Calculated properties

crystal	symmetry	theory	inverse range of the screening [Å⁻¹]
AgScSe₂	P3̄m1, trigonal	a fit to the RPA's screening (on r2SCAN's bands)	1.30
CdInSbTe	R3m	a fit to the RPA's screening (on r2SCAN's bands)	1.10
SnSe5	C2/m	a fit to the RPA's screening (on r2SCAN's bands)	1.21
MgZn₄O₅	Cmc2₁, orthorhombic	a fit to the RPA's screening (on r2SCAN's bands)	1.37